With ωB97M-V/SMD//B3LYP-D4, we obtain for the second transition state for Si–Ge bond breaking in SiGe wet etching by aqueous F⁻ (cluster model Si(GeH3)F2-GeH3) (3 further explicit waters, etchant at 1 mol/L, associative path; at this point: Si-Ge breaks) a Si-Ge Wiberg bond order (bond to the leaving group) of 0.13, an intrinsic atomic orbital charge on the central Si of 1.64 e and an intrinsic atomic orbital charge on the leaving Ge of -0.37 e.
With DFT-r2SCAN, we obtain for interstitial H in α-Al2O3 (R-3c) (charge +1, C1 symmetry, atom: the defect's H, with 1 O as neighbours) an on-site force constant (stiffest axis, with all other atoms held) of 34.2 eV/Å², an on-site force constant (middle axis, with all other atoms held) of 5.95 eV/Å², an on-site force constant (softest axis, with all other atoms held) of 2.85 eV/Å² and a harmonic zero-point energy with H less that with D of 91 meV.
Calculations on the gas-phase reaction HF + cyclo[OSiH2OSiH2OSiH2] → HOSiH2OSiH2OSiH2F (second reactant: a molecular model of a siloxane ring of three Si; surface modeled: silica) with PW6B95-D3(BJ)//ωB97X-D3(BJ) (remark: not checked against measurements) yield an activation enthalpy at 298 K (from separated reactants, singlet path) of 62.5 kJ/mol.
With DFT-r2SCAN, we obtain for amorphous indium gallium zinc oxide (In:Ga:Zn = 2:1:3 in atomic ratio) with interstitial hydrogen (O-Ga2Zn1 sites, averaged) (remark: a learned potential made the glass; not checked against measurements) an energy relative to the average O site (charge +1) of 0.22 eV.
Calculations on subsurface interstitial H under the Sc-terminated ScSi(010) surface (axes c < a < b, 1.7 H atoms/nm², most stable site 2.15 to 4.3 Å deep) with rev-vdW-DF2 yield a largest displacement of a host atom of 0.07 Å and a strain energy of the host lattice of 0.09 eV.
With DFT-r2SCAN, we obtain for H interstitial at the Σ3 (111)[1-10] symmetric tilt grain boundary in CsCl-type NiAl (most stable interstitial site, solute coverage of 1 atom per 0.57 nm²) (remark: not checked against measurements) a segregation energy from an interstitial site in bulk NiAl (negative if bound) of -0.66 eV.
Calculations on Al(CH3CH(CH2)CH3)3 adsorbed on Al-terminated θ-CuAl2(001) precovered with 1.6 dmap per nm² (1.83 nm² cell, dmap: 1-dimethylamino-2-propoxide) with optB88-vdW//rev-vdW-DF2 (remark: the same calculation in rev-vdW-DF2 missed its lab check on clean surfaces; an adsorbed state may be short-lived; only a state on top of the layer, and a chemisorbed one may have been missed; it may split as it lands) yield an adsorption energy (negative if bound) of -1.09 eV.
Calculations on Rh_3 on clean α-MoO3(010) (no reaction with the surface) with rev-vdW-DF2 (remark: the same calculation in r2SCAN+rVV10 missed its lab check; may include a change of the surface itself; an atom lies within the surface) yield an energy of the heaped or upright form less the flat-lying form of 0.23 eV.